Computed values

Within LAK, orthorhombic H<sub>4</sub>Hg<sub>2</sub>N<sub>2</sub>BrCl (space group Pmm2) (ε<sub>biax</sub> = +1.2% in the (001) plane) is found to have an electron band mass of 0.49 m0.
2H-WSe2 (space group P63/mmc) was studied in rev-vdW-DF2, where its electron band mass equals 0.48 m0.
rhombohedral MgLa<sub>2</sub>HfO<sub>6</sub> (space group R-3) (fixed MgLa<sub>2</sub>GeO<sub>6</sub> cell) was studied in TM, where its electron band mass equals 1.66 m0.
monoclinic Te<sub>2</sub>O<sub>2</sub>SeS (space group Pm) was studied in TASK, where its electron band mass equals 0.31 m0.
rhombohedral Mg<sub>2</sub>GaAl<sub>3</sub>O<sub>8</sub> (space group R3m) (ε<sub>biax</sub> = +1.2% in the (10-10) plane) was studied in HSE06 hybrid DFT, where its electron band mass equals 0.36 m0.
Within r2SCAN+rVV10, SnGe6Se3Te4 (space group R3m) (+0.75% biaxial strain in the (0001) plane) (remark: doubtful) is found to have an electron band mass of 0.20 m0.
Within r2SCAN meta-GGA, monoclinic silver metagermanate (space group Cc) is found to have an electron band mass of 0.43 m0.
monoclinic Rb<sub>2</sub>LiI<sub>3</sub>Br<sub>6</sub> (space group C2/m) was studied in PBEsol+D3(BJ) (remark: doubtful: it relaxed to a cell whose proportions differ from the given one's by over 8%), where its electron band mass equals 0.73 m0.
CCl2F3I (space group Cmce) was studied in rVV10 (remark: doubtful), where its electron band mass equals 3.38 m0.
Within r2SCAN meta-GGA, Sr2BiSbO2Te3 (space group Cm) (remark: doubtful) is found to have an electron band mass of 0.32 m0.
Mg2AlSbN4 (space group Pmn21) (+1.5% uniaxial strain along [001]) was studied in r2SCAN meta-GGA, where its electron band mass equals 0.25 m0.
monoclinic Tl<sub>2</sub>Al<sub>2</sub>Se<sub>3</sub>Te (space group Pm) was studied in r2SCAN+D3(BJ), where its electron band mass equals 0.20 m0.
Within r2SCAN meta-GGA, monoclinic ScGaN<sub>2</sub> (space group Cm) (fixed ScAlN<sub>2</sub> cell) (remark: doubtful) is found to have an electron band mass of 0.31 m0.
wurtzite zinc selenide (space group P6<sub>3</sub>mc) (under uniaxial strain of -2.25% in the [1-100] direction, other dimensions fixed) was studied in HISS, where its electron band mass equals 0.15 m0. Experimentally, unstrained ZnSe (phase not stated) has an electron mass of 0.17 m_e (300 K, zincblende and wurtzite not distinguished).
Within WC, tetragonal Mg<sub>2</sub>CdHgTe<sub>4</sub> (space group I-4) (ε<sub>biax</sub> = -3% in the (001) plane) is found to have an electron band mass of 0.11 m0.
PbCd2SSe2 (space group Cm) was studied in TASK, where its electron band mass equals 0.48 m0.
Within PBEsol+D3, monoclinic La<sub>4</sub>SeS<sub>3</sub>O<sub>4</sub> (space group Cm) (pressurized to 4 GPa) is found to have an electron band mass of 0.50 m0.
trigonal Ag<sub>2</sub>ClI (space group P3m1) was studied in GFN1-xTB (tight binding), where its electron band mass equals 0.69 m0.
Within rMS-RPBEl, monoclinic Rb<sub>4</sub>Te<sub>3</sub>Se (space group Pm) ((001) biaxial strain, ε<sub>∥</sub> = +3%, ε<sub>⊥</sub> = 0) is found to have an electron band mass of 0.98 m0.
monoclinic Na<sub>2</sub>YSbTe<sub>4</sub> (space group P2/m) was studied in DFT (PBEsol) (remark: doubtful), where its electron band mass equals 0.18 m0.
Within optB86b-vdW, LiTaIrAl (space group F-43m) is found to have an electron band mass of 0.33 m0.
Within TASK, trigonal La<sub>2</sub>CCl<sub>2</sub> (space group P-3m1) is found to have an electron band mass of 0.66 m0.
In2Si4O11 (space group P-1) was studied in SCAN, where its electron band mass equals 0.60 m0.
trigonal Na<sub>2</sub>Ta<sub>2</sub>Se<sub>3</sub>S (space group P3m1) (ε<sub>biax</sub> = -1% in the (0001) plane) was studied in GLLB-SC, where its electron band mass equals 0.52 m0.